{"formula": "gas-phase silylation Mo(CH2CHCH2)Cp(CO)2 + SiH2Cl2 → Mo(SiHCl2)Cp(CO)2 + CH3CHCH2", "xc": "transition-state theory with Eckart tunneling on ωB97M-V//ωB97X-D3(BJ)", "remark": "not checked against measurements; part of the path wasn't followed, so the barrier may be higher", "log₁₀[k∞(100 °C)/(cm³ molec⁻¹ s⁻¹)]": -28.1, "log₁₀[k∞(200 °C)/(cm³ molec⁻¹ s⁻¹)]": -25.3, "log₁₀[k∞(300 °C)/(cm³ molec⁻¹ s⁻¹)]": -23.4, "log₁₀[k∞(400 °C)/(cm³ molec⁻¹ s⁻¹)]": -22.1}
{"formula": "F-decorated V_As near the interface between Al2O3 and cation-terminated In0.5Ga0.5As(001)", "case": "4.9 Å deep in In0.5Ga0.5As, from interface 1 at its cation-terminated top (001) face bordering Al2O3", "xc": "HISS", "remark": "one site in one model; one charge is only metastable; includes a wider rearrangement of the stack; the same calculation in HSE06 missed its lab check", "E(+2/+1) − EV, with EV of In0.5Ga0.5As [eV]": 0.87}
{"formula": "gaseous RuO4", "case": "name: ruthenium tetroxide", "xc": "binary-encounter-Bethe (BEB) theory on G0W0 levels//ωB97X-D3(BJ)", "remark": "not checked against measurements", "maximum total electron ionization cross section σ_max [Å²]": 10.0, "electron energy E_max at peak ionization cross section [eV]": 100}
{"formula": "gas-phase ion-pair formation e⁻ + Fe(cod) → Fe⁻ + cod⁺ + e⁻", "case": "cod: 1,5-cyclooctadiene", "xc": "B2GP-PLYP-D3(BJ)//ωB97X-D3(BJ)", "remark": "not checked against measurements", "0 K thermochemical limit for the reaction [eV]": 8.89}